r²SCAN run on In3P2Sb in C2221 finished: theoretical band gap E_g = 0.36 eV
r²SCAN run on SnSi2Ge3 in Imm2, #44, -0.5% uniaxial strain along [001] finished: volume per atom = 23.4 Å3/atom
PBEsol run on B12GeC2 in Cm, #8, -1.2% uniaxial strain along [001] finished: theoretical smallest direct gap = 2.433 eV
MACE-MPA-0 (machine-learned potential) run on MnCoPd in I4mm (remark: doubtful: it relaxed to a cell whose proportions differ from the given one's by over 8%) finished: arithmetic mean of the Voigt and Reuss shear moduli = 49.46 GPa, Young's modulus E in the Hill approximation = 131.7 GPa, C11 = 207.9 GPa, C12 = 52.83 GPa, C13 = 125.2 GPa, C33 = 149.3 GPa
PBE run on Al2PAs in Cm (remark: doubtful: it includes the strain energy of another functional's geometry) finished: enthalpy of formation = -0.55 eV/atom
PBEsol run on α-GeTe, -2.4% biaxial strain in the (0001) plane, other dimensions held finished: ⟨d_NN⟩ = 2.801 Å, minimum distance from Ge to its nearest neighbors = 2.801 Å, longest Ge–X distance (X = first-shell neighbor) = 3.055 Å
PBEsol run on MgZnSi2O6 in R3 finished: hole eff. mass (directional harmonic avg.) = 2.193 m0
PBEsol run on PdCo3 in Imm2, #44, no spin (remark: doubtful) finished: electronic DOS in a window of about ±0.4 eV centered on the Fermi energy = 2.640 states/eV per atom
PBEsol run on ordered Ga0.6Al0.4As0.2Sb0.8 in Imm2, #44, +6.75% shear strain between [100] and [001] (remark: doubtful: the gap is so narrow that the bands may be crossed or inverted) finished: theoretical band gap E_g = 0.05 eV
PET-OMat-S (machine-learned potential) run on L12 Ni3Si, +2.4% biaxial strain in the (111) plane (remark: without LO-TO splitting) finished: highest Γ-point phonon frequency = 308 1/cm
PBE run on TbNiGaSi in I41/amd finished: enthalpy of formation = -0.71 eV/atom
PBE run on 8H-ZnS in P63mc, #186, -1.5% biaxial strain in the (10-10) plane finished: conduction-band effective mass = 0.17 m0; vs measured: unstrained ZnS (phase not stated): electron mass = 0.28 m_e (300 K)
PBE run on MnZr2As2 in P63/mmc, #194 finished: volume per atom = 17.7 Å3/atom
GFN1-xTB (tight binding) run on AlGa2As3 in P3m1, #156 finished: wavenumber of the lowest-lying optical phonon at the Brillouin zone centre (negative if imaginary) = 42.80 1/cm
revPBE run on ordered Sc0.25Al0.75N in Pm-3m, #221, at 4 GPa finished: theoretical band gap E_g = 2.11 eV
PBE run on PrTl3 in Pm-3m (remark: not the ground state) finished: enthalpy of formation = -0.34 eV/atom; vs measured: formation enthalpy = -43.77 kcal/mol (AuCu3 type, 298 K, DTA)
PW91 run on MoSi4C5 in P3m1, #156, +3% uniaxial strain along [0001] finished: electronic DOS in a window of about ±0.2 eV centered on the Fermi energy = 0.194 states/eV per atom
r²SCAN run on Y2GeSiO7 in Cm, #8 finished: conduction-band effective mass = 0.48 m0
r²SCAN run on HfZrO4 in Pban finished: ρ = 8.304 g/cm^3, ⟨d_NN⟩ = 2.050 Å, a = 5.069 Å, unit-cell edge length b = 5.198 Å, lattice constant c = 5.065 Å, shortest distance between zirconium and a neighbouring atom = 2.088 Å
PBEsol run on HgZn2S2Te in P3m1, #156, on the lattice of Cd2HgS2Te finished: C44 = 17.28 GPa, ν_VRH = 0.255, longitudinal sound speed in the polycrystalline material = 3.024 km/s, polycrystalline shear wave velocity = 1.735 km/s, Debye temperature from elastic wave velocities = 189.5 K
r²SCAN run on PtNbSe4 in P2/m, #10 finished: electronic DOS in a window of about ±0.2 eV centered on the Fermi energy = 0.548 states/eV per atom
HSE06@PBE run on ordered In0.75Ga0.25Te0.375Se0.625 in Pm, #6, -1% biaxial strain in the (001) plane finished: theoretical smallest direct gap = 0.970 eV
MACE-MPA-0 (machine-learned potential) run on ordered AlAs0.5Sb0.5 in P-4m2, #115, -2% biaxial strain in the (001) plane finished: wavenumber of the lowest-lying optical phonon at the Brillouin zone centre (negative if imaginary) = 81.43 1/cm
PBEsol run on NiPdPtFe in Pmmm, #47 finished: magnetic moment = 1.16 μB per atom
LAK run on PdPtFe2 in I4/mmm, #139 finished: electronic DOS in a window of about ±0.2 eV centered on the Fermi energy = 0.520 states/eV per atom, mean Fermi speed = 5.216 10⁵ m/s, electron spin polarization in an energy window around E_F = -56.90 %, maximum site-projected spin moment = 3.249 μB
PBE run on ZnMg2O3 in P-3m1, #164, +2% uniaxial strain along [0001] finished: a = 3.017 Å, lattice constant c = 7.542 Å, ρ = 4.524 g/cm^3, ⟨d_NN⟩ = 2.136 Å, minimum distance from Zn to its nearest neighbors = 2.179 Å, longest Zn–X distance (X = first-shell neighbor) = 2.179 Å
PET-OMAD-S (machine-learned potential) run on HfZr2Ti2N5 in R3m, +1.6% biaxial strain in the (0001) plane finished: volume per atom = 10.9 Å3/atom
WC run on PdFe2 in I4/mmm, #139 finished: theoretical band gap E_g = 0.00 eV
PBEsol run on VSe2, free-standing 2D crystal finished: ⟨d_NN⟩ = 2.463 Å, height difference Δz between the highest and lowest atoms = 3.166 Å, a = 3.268 Å, ⟨d_NN⟩ (Se site, 3-fold coordination) = 2.463 Å
MACE-MPA-0 (machine-learned potential) run on BaAuInAs2 in P3m1, -3% uniaxial strain along [0001] finished: wavenumber of the lowest-lying optical phonon at the Brillouin zone centre (negative if imaginary) = 47.22 1/cm
PW91 run on ordered W0.5Mo0.5SeTe in P-6m2, #187, +2.4% biaxial strain in the (0001) plane (remark: doubtful: the gap is so narrow that the bands may be inverted) finished: conduction-band effective mass = 0.64 m0
PBEsol run on cubic AlLaO3 in Pm-3m, #221, +2% uniaxial strain along [110] (remark: doubtful) finished: hole eff. mass (directional harmonic avg.) = 0.890 m0